hexagonal MgTiTe2 (space group P6_3/mmc, no. 194) (at the lattice parameters of MgZrTe2) was studied in PBEsol, where its second-order elastic constant C44 equals 34.75 GPa, its ν_VRH equals 0.252, its longitudinal acoustic velocity (polycrystalline average) equals 4.069 km s⁻¹, its aggregate shear-wave velocity V_S equals 2.344 km s⁻¹ and its Debye temperature derived from elastic moduli equals 266.3 K.